DFT results

| Formula | Symmetry | Case | Functional | Remark | Result |
|---|---|---|---|---|---|
| IrCoSi2 | P21 | (100) surface, 13.7 Å film | revPBE | doubtful: it includes the strain energy of another functional's geometry | surface energy 2.2 J/m2 |
| trigonal Zn2Mg2S3Se | No. 156 | neutral sulfur-site vacancy (VS) (next to 1 Mg and 3 Zn), 32-atom host supercell | PBEsol | - | mean outward shift of the defect site's first shell of neighbours -0.195 Å; largest shift of a host atom 0.945 Å |
| TaMoSe4 | Cm | neutral Se vacancy (site 1 of 4), 36-atom cell | rVV10 | - | density of states within about 0.4 eV of the Fermi level 0.479 states/eV per atom |
| β-gallium oxide | - | nitrogen incorporated on the oxygen sublattice (NO) (site 3 of 3), 16.7% N-doped | HSE06@PBE | - | calculated gap between filled and empty levels 1.835 eV; net spin moment of the cell 1 μB; largest spin moment on one atom 0.296 μB |